Simulation summary

At the RPBE//r2SCAN+rVV10 level, the reaction 1/2 I2(g) → I(surface) on initially bare Rh(100), after adsorbing 3.5 I per nm² (1.15 nm² cell) (remark: r2SCAN+rVV10 missed its lab check; r2SCAN+rVV10's magnetism here may be an artefact) shows a mean reaction energy between zero coverage and this coverage of -1.96 eV and an incremental reaction energy, averaged from 0.9 per nm² up to this coverage of -1.94 eV.
At the harmonic transition-state theory on RPBE//rev-vdW-DF2 level, the reaction Ta(CH3O)4(NH3)* → Ta(CH3OH)(CH3O)3(NH2)* on N-terminated ε-TaN(10-11) shows a base-10 logarithm of the forward reaction rate constant in s⁻¹ at 200 °C of 4.3, a base-10 logarithm of the forward reaction rate constant in s⁻¹ at 300 °C of 5.9, a base-10 logarithm of the forward reaction rate constant in s⁻¹ at 400 °C of 7.0 and a base-10 logarithm of the reverse reaction rate constant in s⁻¹ at 300 °C of 8.6.
According to DFT-HSE06, beryllium on a lattice site next to beryllium on a lattice site in C in Fd-3m (charge state 0, S = 1, approximately C_3v symmetry) (remark: such values missed their lab check; not corrected for spin contamination) has a spin-spin contribution to the zero-field splitting D of 1785 MHz and a magnitude of the transverse zero-field splitting from dipolar spin-spin coupling alone of 0.00 MHz.
At the DFT-PBEsol level, Tm:Hf$_{0.5}$Zr$_{0.5}$O$_2$ in the antipolar Pbca phase, 6.25 cation% Tm, with compensating V_O on 1.56% of O sites (cell and ions relaxed to zero stress, single Hf$_{15}$Zr$_{15}$Tm$_2$O$_{63}$ SQS cell) (remark: not checked against measurements) shows a total energy relative to the ferroelectric orthorhombic phase (Pca21) of -10.6 meV per formula unit.
At the RPBE//rev-vdW-DF2 level, Si$_2$H$_6$ adsorbed on Si-terminated Mo$_3$Si(110) precovered with 14.8 F per nm² (slab area 1.35 × 10⁻¹⁴ cm² per cell) (remark: the same calculation in rev-vdW-DF2 missed its lab check on clean surfaces; the surface itself rearranges; the layer rearranges into a lower form than its reference; it may split as it lands; an adsorbate has partly split; may include a further rebuilding of the surface; it binds differently on the clean surface) shows a ΔE$_{ads}$ relative to the clean surface (positive = weaker adsorption) of 1.01 eV.
According to r2SCAN+rVV10, Mg substituting for Al at the coincidence interface of Al-terminated θ-CuAl2(001) with two sheets of graphene (solute on the most open Al site, 1.08 nm² per solute atom, 3:20 surface-cell match, 15° rotation, graphene strain 3.5% and -0.4%) (remark: not checked against measurements; an idealized interface, with no sites tried inside the graphene) has an E$_{seg}$ relative to a substitutional site in bulk CuAl$_2$ (negative if bound) of -0.40 eV.
At the rev-vdW-DF2//r2SCAN+rVV10 level, the reaction Fe* + F* + HCl(g) → FeCl* + HF(g) at a top Fe atom (originally bonded to 5 F) on FeF3(01-12) at its fivefold site (1.33 nm² cell) (remark: not checked against measurements; a state may be metastable) shows a reaction energy for uptake of the ligand of -0.04 eV.
At the r2SCAN on r2SCAN+rVV10 geometries level, intact adsorbed CF on bare C54-TiSi2(001) (coverage 0.64 per nm²) (remark: the thin slab distorts; the surface is metastable, as it has a lower form; at best metastable, as a reacted form is lower) shows a surface work function in the presence of the adsorbate of 3.97 eV.
According to HISS + one-dimensional multiphonon theory with HSE06 coupling, Ba on Hf's site next to Ta on Hf's site in monoclinic HfO2 in P21/c (net spin 1 μB at charge -2 and 2 μB at charge -3) (remark: the spin is unsure; the pair isn't bound at some charges; such values missed their lab check badly, and real capture can be far faster) has a direct nonradiative multiphonon electron capture cross section at T = 300 K, initial charge state -2 of 1.1e-20 cm².
According to rev-vdW-DF2, RuO_ad → Ru_ad + O_ad on RuAl (110) (Al/Ru termination) (remark: this method puts whole depositions too far uphill) has a surface reaction energy ΔE, each adsorbate in its own cell of -0.54 eV.
At the PBEsol ΔSCF on r2SCAN+rVV10 geometries level, an N atom (in a molecule with no bond to the surface; bonded to 2 H and C; accepting an H bond from O) of intact adsorbed BuNH2 on α-cristobalite SiO2(101) with 2.4 OSiMe3 and 2.4 OH per nm² (coverage 0.61 per nm²) (remark: its lab check passed, but had no case like this; one of several forms of this termination) shows an E$_B$(N 1s) (adsorbate-free surface E$_{vac}$ = 0, calibrated to one experimental line) of 404.12 eV.
At the r2SCAN+rVV10 level, a free-standing (011) slab of monoclinic (P21/c) Hf$_{0.5}$Zr$_{0.5}$O$_2$ with 8 cation layers (planes occupied alternately by Hf and Zr, each termination modified by 1 × (2 N instead of 3 O) in a 38 Å² cell) (remark: not checked against measurements) shows a cation interlayer relaxation Δd_1,2 vs. bulk (counted from the higher-E$_{vac}$ surface) of -10.6 %, a cation interlayer relaxation Δd_2,3 vs. bulk (counted from the higher-E$_{vac}$ surface) of -0.4 %, a cation interlayer relaxation Δd_3,4 vs. bulk (counted from the higher-E$_{vac}$ surface) of -0.1 %, a cation interlayer relaxation Δd_4,5 vs. bulk (counted from the higher-E$_{vac}$ surface) of 0.5 %, a cation interlayer relaxation Δd_5,6 vs. bulk (counted from the higher-E$_{vac}$ surface) of 0.1 % and a cation interlayer relaxation Δd_6,7 vs. bulk (counted from the higher-E$_{vac}$ surface) of -0.7 %.
At the RPBE + harmonic transition-state theory on rescaled rev-vdW-DF2 geometries and vibrations level, outward nitrogen transport at the (10-11)-oriented ruthenium surface (1.5 N atoms/nm², from the lowest-energy site at a depth of 2.15–4.3 Å to the lowest-energy site within 2.15 Å below the surface) (remark: the same calculation in rev-vdW-DF2 missed its lab check) shows a rate constant at 200 °C expressed as log₁₀(k/s⁻¹) of 1.1, a rate constant at 300 °C expressed as log₁₀(k/s⁻¹) of 3.2 and a rate constant at 400 °C expressed as log₁₀(k/s⁻¹) of 4.6.
According to DFT-HSE06, an O vacancy (charge +1; the missing O was bonded to 1 In and 3 Zn; nearest metals Zn at 2.0 Å, Zn at 2.2 Å, In at 2.4 Å, Zn at 2.8 Å and Zn at 3.4 Å) in amorphous In-Zn oxide (In:Zn = 1:3) (remark: not checked against measurements; a learned potential made the glass; it may ionize in a larger cell) has an energy of charge state q minus the mean energy of states q−1 and q+1 (q is never stable when positive) of 1.29 eV.
According to r2SCAN+rVV10, P42/nmc tetragonal HfO$_2$ containing 9.38% lanthanum and 9.38% vanadium on the metal sites (cell and ions relaxed to zero stress, single Hf$_{26}$La$_3$V$_3$O$_{64}$ SQS cell) (remark: the tetragonal cell is distorted, and is tetragonal only on average) has an average effective coordination number of La of 7.7, a mean bond length at La sites of 2.426 angstrom, an average effective coordination number of Hf of 6.4, a mean bond length at Hf sites of 2.127 angstrom, an average effective coordination number of V of 4.0 and a mean bond length at V sites of 1.751 angstrom.
According to r2SCAN+rVV10, CF2 adsorbed on GaN(10-10), with one OH on each top Ga and one H on each top N (coverage 1.01 per nm², intact) (remark: at best metastable, as a reacted form is lower in r2SCAN+rVV10; a bond of the surface opens) has a total Bader charge summed over the adsorbate atoms, net of nuclear charge of -0.20 e and an E$_{vac}$(after adsorption) − E$_{vac}$(before adsorption) of 0.29 eV.
At the r2SCAN ΔSCF on r2SCAN+rVV10 geometries level, a Ta atom (in Cl4Ta; bonded to 4 Cl, and to 2 O of the surface) of the adsorbed product of the step O-H* + TaCl5 → O-TaCl4* + HCl on hydroxylated monoclinic ZrO2(-111), with 4.5 bridging OH per nm² (coverage 0.75 per nm²) (remark: not checked against measurements; the product may have lower forms; less sure for a transition metal in a compound) shows a Ta 4f7/2 binding energy shift relative to Ta bonded to 5 Cl in gas-phase TaCl$_5$ of -2.84 eV, an initial-state term of ΔE$_B$(Ta 4f7/2) relative to Ta attached to 5 Cl in TaCl$_5$ gas of -1.73 eV and a final-state contribution to the Ta 4f7/2 core-level shift relative to Ta bonded to 5 Cl in gas-phase TaCl$_5$ of -1.11 eV.
At the HSE06 on r2SCAN+rVV10 geometries level, layered hexagonal (held flat) AlN with Hf on 6.25% of the cation sites and compensating vacancies on 2.08% of the cation sites (clamped to the wurtzite phase's (0001) plane at -1% biaxial strain, one quasi-random Al44Hf3N48 cell) (remark: not checked against measurements) shows a valence band maximum relative to that of the wurtzite film, aligned at the anions of 0.05 eV and a CBM relative to the wurtzite film's CBM (anion-aligned) of 0.00 eV.
According to DD-PBE0 on HSE06 geometries, an aluminum vacancy next to a gallium atom occupying an aluminum lattice site in θ-Al$_2$O$_3$ (q = -2, S = 1/2, 4-fold and 4-fold coordinated Al sites with mean O–Al distances of 1.77 and 1.77 Å, approximate C1 symmetry) has a spin population summed over all Al atoms of -0.01 electrons, a spin population summed over all Ga atoms of 0.00 electrons and a spin population summed over all O atoms of 1.01 electrons.
According to LAK on r2SCAN geometries, a Ga atom (bonded to 4 O; 3.13 Å from the defect) at interstitial H (charge -1; as a hydroxyl; nearest metals Ga at 2.6 Å, Ga at 2.7 Å, Ga at 2.8 Å, Ga at 2.9 Å and Ga at 3.0 Å) in a-In-Ga-O (cation ratio In:Ga = 1:5) (remark: such values missed their lab check; a learned potential made the glass; metals trap two of the electrons, and in HSE06 such forms are almost never as stable as charge +1; includes a lasting rearrangement of the glass) has a C_Q(⁷¹Ga) of 15.3 MHz.
According to r2SCAN+rVV10 with HSE06 band edges, Bi on In's site in In3AlAs4 in P-43m (an ordered alloy) (remark: a charge may not be stable) has a highest stable charge state of 2 e.
According to binary-encounter-Bethe (BEB) theory on G0W0 levels//ωB97X-D3(BJ), gaseous GeBr (name: bromogermylidyne radical) (remark: not checked against measurements) has a k$_{ion}$ (Maxwellian electrons, k$_{BT}$ = 2 eV) of 7.7e-16 m³/s, a k$_{ion}$ (Maxwellian electrons, k$_{BT}$ = 3 eV) of 4.4e-15 m³/s, a k$_{ion}$ (Maxwellian electrons, k$_{BT}$ = 5 eV) of 2.1e-14 m³/s and a k$_{ion}$ (Maxwellian electrons, k$_{BT}$ = 10 eV) of 8.4e-14 m³/s.
At the DFT-PBEsol level, a rutile cell of 16 TiO$_2$ formula units with substitution of 1 Lu for Ti and 1 F for O (T = 0 K, single domain, strain fixed at the zero-stress geometry, most favorable configuration found, SG Cm, ideal rutile cell axes, a ≤ b) (remark: the same calculation in r2SCAN+rVV10 missed its lab check; the rutile cell can't hold a distortion that may lower it; a very soft mode makes the permittivity uncertain along one axis; functionals disagree over twofold along one direction; the cell is polar, so this may be a frozen ferroelectric's response; undoped rutile TiO2 comes out much too soft) shows a smallest eigenvalue of the static dielectric tensor of 112, an intermediate principal value of the static permittivity tensor of 710 and a static dielectric constant κ along the highest-permittivity principal axis of 2690.
According to r2SCAN+rVV10, (Ga, Y)-codoped AlN in the rocksalt structure (8.33% and 8.33% of cation sites, respectively) (cell and ions relaxed to zero stress, single Al$_{40}$Ga$_4$Y$_4$N$_{48}$ SQS cell) has an average effective coordination number of N of 5.7 and a mean bond length at N sites of 2.057 angstrom.